Computed values

AlN(0001) at θ(F) = 0.75 ML with respect to top-layer Al, with 4.0 × 10¹⁴ HF cm⁻² adsorbed, 1.00 nm² cell
functional: r2SCAN+rVV10
remark: a rebuilt layer, which a real surface needn't reach; from a provisional projection; the polar slab has an unscreened field
mean ICOHP in the unmodified structure for the back bonds to Al that remain intact when surface N binds 3 added H and is lifted: -5.81 eV
ICOHP on the modified surface averaged over the intact backbonds to Al neighbors of a raised surface N bearing 3 added H: -5.00 eV